{"formula": "wurtzite zinc oxide", "case": "zinc–oxygen divacancy (V_{Zn}–V_{O}), charge +1, spin 1/2, about C1 symmetry, nucleus: Zn with 4 O at 1.93 to 2.00 Å, 2.0 Å from the atom with the most spin, the lower in isotropic coupling's size of 2 such", "xc": "HSE06", "remark": "the isotropic part lacks core polarization", "⁶⁷Zn isotropic hyperfine interaction A_iso [MHz]": -17.7, "axial component (A∥ − A_iso)/2 of the ⁶⁷Zn hyperfine tensor [MHz]": -1.65}